Simulation summary

Crystal; Symmetry; System; Functional; Formation energy [eV]
HfN6Ta3; P21/m; neutral vacant N site, N-rich limit; r²SCAN; 1.65
Ge4La3Pd4; Immm; neutral vacant Pd site, Pd-rich limit; r²SCAN; 1.68
AgCs2TaTe4; Fddd; neutral vacant Te site, Te-rich limit; r2SCAN+rVV10; 2.97
CdGeI4; C2/m; neutral vacant Ge site, Ge-rich limit; r2SCAN+rVV10; 1.79
KLaNaNbO5; P4/nmm; neutral vacant O site, O-rich limit; r²SCAN; 5.78
quadruple perovskite Cu3Mn4O12Tm; Im-3; neutral vacant O site, O-rich limit; r²SCAN; 3.06
F6Mn2Pb; P-31m; neutral vacant Mn site, Mn-rich limit; r2SCAN+U; 4.61
NbO4Ru; I41md; neutral vacant O site, O-rich limit; r2SCAN+rVV10; 4.51
GaMn2O4; Imma; neutral vacant Mn site, Mn-rich limit; r2SCAN+U; 4.30
N2WY; P63/mmc; neutral vacant W site, W-rich limit; r²SCAN; 0.98
GeNiSc; Pnma; neutral vacant Sc site, Sc-rich limit; r²SCAN; 3.73
LaHf4N6; Cmcm; neutral N vacancy, N-rich; r²SCAN; 4.14
AsCaFeO5; P-1; neutral vacant Fe site, Fe-rich limit; r2SCAN+U; 6.61
Mn2Ti3O8; C2/m; neutral O vacancy, O-rich; r²SCAN; 5.47
CsYCdSe3; Cmcm; neutral Se vacancy, Se-rich; r2SCAN+rVV10; 2.83
IrO5V; C2/c; neutral vacant O site, O-rich limit; r²SCAN; 2.01
Ba2NiO6Re; Fm-3m; neutral vacant O site, O-rich limit; r²SCAN; 4.70
In2Mg2Se5; P-3m1; neutral vacant Se site, Se-rich limit; r2SCAN+rVV10; 1.61
Bi3InS6; P21/m; neutral vacant In site, In-rich limit; r2SCAN+rVV10; 3.49
Fe2Ge2La2N; C2/m; neutral vacant N site, N-rich limit; r²SCAN; 3.16
Cd2CuGaTe4; I-4; neutral vacant Te site, Te-rich limit; r2SCANh; 2.77
OScTi; P4/nmm; neutral vacant O site, O-rich limit; r²SCAN; 6.51
Sr2NiIrO6; I4/m; neutral O vacancy, O-rich; r²SCAN; 2.96
BaMg2Pt; Cmcm; neutral vacant Pt site, Pt-rich limit; r²SCAN; 2.70
C6Ta5Ti; C2/m; neutral vacant C site, C-rich limit; r²SCAN; 0.67
GeN2Ti3; P63/mmc; neutral vacant Ge site, Ge-rich limit; r²SCAN; 1.30
ordered Mg0.25Hg0.25Cd0.5S; I-42m; neutral vacant Cd site, Cd-rich limit; r2SCAN+rVV10; 4.23
NbO6RuSr2; P21/c; neutral vacant O site, O-rich limit; r²SCAN; 4.83
AgCu2Lu2; P4/mbm; neutral vacant Cu site, Cu-rich limit; r²SCAN; 0.67
Cu3PSe4; Pmn21; neutral Cu vacancy, Cu-rich; r²SCAN; -0.04
Li2PtIn; F-43m; neutral Pt vacancy, Pt-rich; r²SCAN; 2.06
Ag2GeTe4Zn; I-4; neutral vacant Te site, Te-rich limit; r²SCAN; 1.63